{"compound": "tetragonal Sr-Ca-Au compound SrCa4Au5", "space_group": "P4/mmm, No. 123", "method": "r²SCAN", "spectral width of the hyperbolic regime [eV]": 0.00, "⟨ε_2^inter⟩ (800–2500 nm)": 4.6}
{"compound": "monoclinic La6As5S", "space_group": "C2/m, No. 12", "method": "r2SCAN+rVV10", "spectral width of the hyperbolic regime [eV]": 0.00, "⟨ε_2^inter⟩ (800–2500 nm)": 0.81}
{"compound": "tetragonal Sc-Mg-Ag compound Sc2MgAg2", "space_group": "P4/mbm, No. 127", "method": "r²SCAN", "spectral width of the hyperbolic regime [eV]": 0.00, "⟨ε_2^inter⟩ (800–2500 nm)": 34}
{"compound": "Sc3N2", "space_group": "P-3m1", "method": "r²SCAN", "spectral width of the hyperbolic regime [eV]": 0.20, "⟨ε_2^inter⟩ (800–2500 nm)": 17}
{"compound": "orthorhombic Ti-Nb-Mo compound Ti2NbMo", "space_group": "Cmcm, No. 63", "method": "r²SCAN", "spectral width of the hyperbolic regime [eV]": 0.00, "⟨ε_2^inter⟩ (800–2500 nm)": 53}
{"compound": "tetragonal Y-Nb-Rh-Zn compound Y2NbRh5Zn2", "space_group": "P4/mbm, No. 127", "method": "r²SCAN", "spectral width of the hyperbolic regime [eV]": 0.00, "⟨ε_2^inter⟩ (800–2500 nm)": 44}
{"compound": "tetragonal Ca-Pd-In compound Ca5PdIn4", "space_group": "P4/mmm, No. 123", "method": "r²SCAN", "spectral width of the hyperbolic regime [eV]": 0.00, "⟨ε_2^inter⟩ (800–2500 nm)": 17}
{"compound": "monoclinic Sc-Au-Al compound Sc3Au4Al7", "space_group": "C2/m, No. 12", "method": "r²SCAN", "spectral width of the hyperbolic regime [eV]": 0.00, "⟨ε_2^inter⟩ (800–2500 nm)": 43}